HSE06 predicts that Ti$_{\mathrm{Ga}}$ in wurtzite gallium nitride (remark: less sure for a partly filled d or f shell; the host's gap may be too narrow; this method missed its lab check) has a trap level E$_{t}$ − E$_{v}$ (+1/0) of 2.99 eV and a trap depth E$_{c}$ − E$_{t}$ (+1/0) of 0.22 eV.

HSE06 predicts that Pt$_{\mathrm{In}}$ in zinc blende indium phosphide (remark: spin-orbit coupling matters here, and is left out; less sure for a partly filled d or f shell; a charge may not be stable) has a trap level E$_{t}$ − E$_{v}$ (-1/-2) of 1.32 eV and a trap depth E$_{c}$ − E$_{t}$ (-1/-2) of 0.10 eV.

HSE06 gives a-InGaZnO$_{4}$ with interstitial O (at a site where it rests at charge 0 as a peroxide ion, with O bonded to Zn at 1.94 Å, In at 2.19 Å, and O bonded to In at 2.16 Å, In at 2.20 Å, In at 2.30 Å) (remark: a learned potential made the glass; not checked against measurements, and a related check on crystals missed; one site in one model) a trap level E$_{t}$ − E$_{v}$ (0/-2) of 1.85 eV.

r2SCAN with HSE06 band edges gives La$_{\mathrm{B}}$ in zinc blende boron phosphide (remark: not converged with the cell's size; less sure for a partly filled d or f shell) a trap level E$_{t}$ − E$_{v}$ (+1/0) of 0.65 eV and a trap depth E$_{c}$ − E$_{t}$ (+1/0) of 1.31 eV.

dielectric-dependent range-separated hybrid r2SCAN predicts that S atom adsorbed on the surface of a freestanding 1T-SnS$_{2}$ monolayer (remark: such values missed their lab check) has a trap level E$_{t}$ − E$_{v}$ (+2/0) of 1.19 eV, a trap depth E$_{c}$ − E$_{t}$ (+2/0) of 2.39 eV and a vacuum-aligned ε(+2/0) of -6.83 eV.

HSE06 gives the As$_{\mathrm{Si}}$–V$_{\mathrm{C}}$ complex in 4H-silicon carbide [No. 186] (in its lowest form at each charge) (remark: not checked against measurements) a trap level E$_{t}$ − E$_{v}$ (0/-1) of 2.42 eV, a ∂(ε(0/-1) − E$_{VBM}$)/∂P of 0 meV/GPa and a pressure dependence of the (0/-1) level depth below E$_{C}$, d(E$_{C}$ − E$_{T}$)/dP of 3 meV/GPa.

r2SCAN+rVV10 gives the adsorbed S atom on suspended monolayer GeS with the puckered, black-phosphorus-like structure (remark: such values missed their lab check) a trap level E$_{t}$ − E$_{v}$ (+1/0) of -0.23 eV, a trap depth E$_{c}$ − E$_{t}$ (+1/0) of 2.21 eV, a vacuum-aligned ε(+1/0) of -5.57 eV, a trap level E$_{t}$ − E$_{v}$ (0/-1) of 1.91 eV, a trap depth E$_{c}$ − E$_{t}$ (0/-1) of 0.07 eV and a vacuum-aligned ε(0/-1) of -3.43 eV.

DD-RSH-CAM predicts that Mo$_{\mathrm{i}}$ in alpha-alumina (remark: a lower state may be missing; less sure for a partly filled d or f shell; the host's gap may be too wide; the guest may have taken a host atom's site; this method missed its lab check) has a trap level E$_{t}$ − E$_{v}$ (+5/+4) of 1.88 eV, a trap depth E$_{c}$ − E$_{t}$ (+5/+4) of 8.10 eV, a trap level E$_{t}$ − E$_{v}$ (+4/+3) of 3.26 eV, a trap depth E$_{c}$ − E$_{t}$ (+4/+3) of 6.72 eV, a trap level E$_{t}$ − E$_{v}$ (+3/+2) of 6.05 eV and a trap depth E$_{c}$ − E$_{t}$ (+3/+2) of 3.93 eV.

HSE06 predicts that Mo$_{\mathrm{i}}$ in In$_{3}$AlAs$_{4}$ [No. 215] (an ordered alloy) (remark: a lower state may be missing; spin-orbit coupling matters here, and is left out; less sure for a partly filled d or f shell; this method missed its lab check) has a trap level E$_{t}$ − E$_{v}$ (+2/+1) of 0.46 eV and a trap depth E$_{c}$ − E$_{t}$ (+2/+1) of 0.57 eV.

G0W0 from r2SCAN + r2SCAN relaxation energies gives C on O's site in Cu2O [Pn-3m] (remark: spin-orbit coupling matters here, and is left out; a charge may not be stable; the carriers probably lie mostly on the host's atoms; a doubtful quasiparticle; not converged with the cell's size; not checked against measurements) a trap level E$_{t}$ − E$_{v}$ (+2/+1) of -0.18 eV and a trap level E$_{t}$ − E$_{v}$ (+1/0) of 0.04 eV.

HSE06 predicts that Hf$_{\mathrm{i}}$ in monoclinic hafnium oxide [No. 14] (in its lowest form at each charge) (remark: a doubtful state; not checked against measurements) has a trap level E$_{t}$ − E$_{v}$ (+4/+3) of 3.26 eV, a ∂(ε(+4/+3) − E$_{VBM}$)/∂P of -15 meV/GPa and a pressure dependence of the (+4/+3) level depth below E$_{C}$, d(E$_{C}$ − E$_{T}$)/dP of 16 meV/GPa.

DD-r2SCAN gives the V$_{\mathrm{Ge}}$–O$_{\mathrm{i}}$ complex in diamond-cubic germanium [No. 227] (in its lowest form at each charge) a trap level E$_{t}$ − E$_{v}$ (-1/-2) of 0.55 eV, a ∂(ε(-1/-2) − E$_{VBM}$)/∂P of 19 meV/GPa and a pressure dependence of the (-1/-2) level depth below E$_{C}$, d(E$_{C}$ − E$_{T}$)/dP of 30 meV/GPa.

HSE06 predicts that W$_{\mathrm{Si}}$ in c-silicon (in its lowest form at each charge) has a trap level E$_{t}$ − E$_{v}$ (0/-1) of 1.08 eV, a ∂(ε(0/-1) − E$_{VBM}$)/∂P of -10 meV/GPa and a pressure dependence of the (0/-1) level depth below E$_{C}$, d(E$_{C}$ − E$_{T}$)/dP of -8 meV/GPa.

r2SCAN predicts that Ge on Ga's site next to interstitial O in beta-Ga2O3 [C2/m] (in its lowest form at each charge) (remark: its two charges lie on unlike sites or axes; not checked against measurements) has a trap level E$_{t}$ − E$_{v}$ (+1/-1) of 1.73 eV, a ∂(ε(+1/-1) − E$_{VBM}$)/∂P of 12 meV/GPa and a pressure dependence of the (+1/-1) level depth below E$_{C}$, d(E$_{C}$ − E$_{T}$)/dP of 34 meV/GPa.

DD-RSH-CAM predicts that Hf on B's site in cubic BAs [F-43m] (remark: spin-orbit coupling matters here, and is left out; less sure for a partly filled d or f shell; a charge may not be stable; this method missed its lab check) has a trap level E$_{t}$ − E$_{v}$ (+1/0) of 1.37 eV, a trap depth E$_{c}$ − E$_{t}$ (+1/0) of 0.42 eV, a trap level E$_{t}$ − E$_{v}$ (0/-1) of 1.60 eV and a trap depth E$_{c}$ − E$_{t}$ (0/-1) of 0.19 eV.

DD-RSH-CAM predicts that Na$_{\mathrm{i}}$ in HfZrO$_{4}$ (HZO) [No. 2] (an ordered alloy) (remark: a lower state may be missing; the carriers may be the host's own; this method missed its lab check) has a trap level E$_{t}$ − E$_{v}$ (+1/0) of 5.80 eV and a trap depth E$_{c}$ − E$_{t}$ (+1/0) of 0.72 eV.

r2SCAN+rVV10 on r2SCAN geometries gives an Tl atom dissolved interstitially in amorphous Si$_{3}$N$_{4}$ (mean over cells' lowest sites) (remark: not checked against measurements; a learned potential made the glass; charge or spin leaves the guest in some cells; the guest binds to a flaw of the glass in some cells; inside a band) a trap level E$_{t}$ − E$_{v}$ (+3/+2) of -0.33 eV.

r2SCAN with HSE06 band edges gives Ru$_{\mathrm{i}}$ in ScAl$_{7}$N$_{8}$ [No. 8] (an ordered alloy) (remark: a lower state may be missing; less sure for a partly filled d or f shell; a charge may not be stable; the host's gap may be too narrow) a trap level E$_{t}$ − E$_{v}$ (+1/0) of 3.57 eV and a trap depth E$_{c}$ − E$_{t}$ (+1/0) of 1.77 eV.

DD-RSH-CAM predicts that Sc$_{\mathrm{Ge}}$ in GeSi$_{3}$ [No. 115] (an ordered alloy) (remark: less sure for a partly filled d or f shell; a charge may not be stable; this method missed its lab check) has a trap level E$_{t}$ − E$_{v}$ (+1/0) of 0.19 eV, a trap depth E$_{c}$ − E$_{t}$ (+1/0) of 0.71 eV, a trap level E$_{t}$ − E$_{v}$ (0/-1) of 0.27 eV and a trap depth E$_{c}$ − E$_{t}$ (0/-1) of 0.62 eV.

dielectric-dependent range-separated hybrid r2SCAN gives Ta on Zr's site beside an adatom of H in free-standing monolayer 1T-ZrS2 (remark: such values missed their lab check) a trap level E$_{t}$ − E$_{v}$ (+2/+1) of 1.59 eV, a trap depth E$_{c}$ − E$_{t}$ (+2/+1) of 1.27 eV, a vacuum-aligned ε(+2/+1) of -5.92 eV, a trap level E$_{t}$ − E$_{v}$ (+1/0) of 1.81 eV, a trap depth E$_{c}$ − E$_{t}$ (+1/0) of 1.05 eV and a vacuum-aligned ε(+1/0) of -5.70 eV.

HSE06 predicts that Er replacing In in ordered In₀.₁₂₅Al₀.₈₇₅N [Cm] (ordered alloy) (remark: the host's gap may be too narrow; 4f levels left out) has a trap level E$_{t}$ − E$_{v}$ (+1/0) of 0.24 eV and a trap depth E$_{c}$ − E$_{t}$ (+1/0) of 4.31 eV.

rev-vdW-DF2 gives the adsorbed O atom on suspended monolayer SnS with the puckered, black-phosphorus-like structure (remark: an unsure charge correction; its spin or shape changed in this method; such values missed their lab check) a trap level E$_{t}$ − E$_{v}$ (0/-2) of 1.16 eV, a trap depth E$_{c}$ − E$_{t}$ (0/-2) of 0.35 eV and a vacuum-aligned ε(0/-2) of -3.63 eV.

DD-RSH-CAM gives Ru$_{\mathrm{W}}$ in WO$_{3}$ (tungsten trioxide) [No. 14] (remark: less sure for a partly filled d or f shell) a trap level E$_{t}$ − E$_{v}$ (+1/0) of 1.45 eV, a trap depth E$_{c}$ − E$_{t}$ (+1/0) of 2.44 eV, a trap level E$_{t}$ − E$_{v}$ (0/-1) of 1.75 eV, a trap depth E$_{c}$ − E$_{t}$ (0/-1) of 2.14 eV, a trap level E$_{t}$ − E$_{v}$ (-1/-2) of 2.52 eV and a trap depth E$_{c}$ − E$_{t}$ (-1/-2) of 1.37 eV.

DD-RSH-CAM gives Mg on Li's site in ferroelectric LiNbO3 [R3c] (remark: this method missed its lab check) a trap level E$_{t}$ − E$_{v}$ (+1/0) of 5.33 eV and a trap depth E$_{c}$ − E$_{t}$ (+1/0) of 0.96 eV.